PET-OMat-S (machine-learned potential) predicts that Zn substituting for Sn in Cu3Sn (P63/mmc) (1 in 6) has a substitution energy of -0.1 eV.

DFT (PBEsol) gives a P_N center in orthorhombic KCNS (1/8 substitution) a substitution energy of 1.8 eV.

r2SCAN meta-GGA gives a F_O center (site 1 of 2) in yttrium scandate (R32) (1/18 substitution) a substitution energy of 1.5 eV.

DFT (PBE) gives a Ga_Mn center in Ba2MnO3 (C2/c) (1/4 substitution) (remark: not the ground state) a substitution energy of 0.1 eV.

r2SCAN meta-GGA predicts that a Ta_Mo center in W2MoSi6 (C222) (1/4 substitution) has a substitution energy of 0.1 eV.

PBE+D3(BJ) predicts that Ga substituting for W in WMoS2Se2 (P-6m2) (1 in 4) has a substitution energy of 4.1 eV.

r²SCAN+rVV10 gives a Sb_Nb center in HfNbS4 (P-3m1) (1/4 substitution) a substitution energy of 2.7 eV.

PET-OMat-S (machine-learned potential) predicts that a Ba_Cs center in hcp cesium (1/36 substitution) has a substitution energy of 0.6 eV.

DFT-LDA predicts that an Ag_Zn center in Li4Zn4AsP3 (P-43m) (1/8 substitution) (remark: doubtful) has a substitution energy of 0.8 eV.

DFT-LDA gives a Cr_Co center in CoNiF4 (Cmmm) (1/4 substitution) (remark: doubtful: it includes the strain energy of another functional's geometry) a substitution energy of -2.2 eV.

DFT (PBEsol) predicts that a Si_Ir center in rutile-type iridium oxide (1/8 substitution) has a substitution energy of -4.8 eV.

DFT (PBEsol) gives a Te_As center in In3P2As (I-4m2) (1/5 substitution) a substitution energy of 0.7 eV.

r²SCAN+rVV10 gives a Sb_S center (next to 3 W) in ordered W0.5Mo0.5S2 (P-6m2) (1/16 substitution) a substitution energy of 3.0 eV.

r2SCAN meta-GGA predicts that Hf-site vanadium in AlB2-type hafnium diboride (P6/mmm) (1/8 substitution) has a substitution energy of 1.6 eV.

AM05 gives B substituting for C in Si3C (R-3m) (1 in 8) (remark: doubtful: it includes the strain energy of another functional's geometry) a substitution energy of -0.9 eV.

DFT (PBE) predicts that a Bi_Sn center in tin monophosphide (P-3m1) (1/18 substitution) has a substitution energy of 0.6 eV.

r2SCAN meta-GGA predicts that a Pb_Ga center (site 1 of 3) in ordered In0.25Ga0.75N (P3m1) (1/12 substitution) (remark: doubtful: it includes the strain energy of another functional's geometry) has a substitution energy of 3.9 eV.

r²SCAN+rVV10 predicts that a Cl_O center (site 3 of 3) in ordered Ge0.25Sn0.75O2 (Immm) (1/16 substitution) (remark: doubtful: it includes the strain energy of another functional's geometry) has a substitution energy of 4.5 eV.

DFT (PBEsol) gives a W_In center (site 3 of 3) in ordered In1.5Ga0.5O3 (R3) (1/12 substitution) a substitution energy of 1.7 eV.

r2SCAN meta-GGA gives a Ge_Sb center in rhombohedral antimony (1/32 substitution) a substitution energy of 0.3 eV.

DFT (PBEsol) predicts that an O_N center (site 6 of 6) in In5AlN6 (P3m1) (1/18 substitution) (remark: doubtful) has a substitution energy of -2.4 eV.

optB88-vdW predicts that a B_N center (site 1 of 3) in ordered W0.8Mo0.2N (P-6m2) (1/20 substitution) (remark: doubtful: it includes the strain energy of another functional's geometry) has a substitution energy of -0.7 eV.

PET-OMat-S (machine-learned potential) predicts that Cl substituting for S in CoSbS (P213) (1 in 8) has a substitution energy of 0.6 eV.

DFT (PBE) predicts that a Cd_Ag center in YAgO2 (P63/mmc) (ε_biaxial = +1.2%, strain plane (0001) in the ordered-cell basis, doping level 1/8) has a substitution energy of 0.5 eV.